Task: estimate the MACE-MPA-0 (machine-learned potential) result for Rb₂KAuO [P4/mmm, no. 123] (remark: doubtful: the cell and its end members may not have kept one structure).
Answer: mixing energy relative to K₃AuO and Rb₃AuO in the Pm3̄m structure 2.865 meV per atom

Q: What does MACE-MPA-0 (machine-learned potential) give for RbK₂AuO [P4/mmm, no. 123] (remark: doubtful: the cell and its end members may not have kept one structure)?
A: The mixing energy relative to K₃AuO and Rb₃AuO in the Pm3̄m structure is 3.966 meV per atom.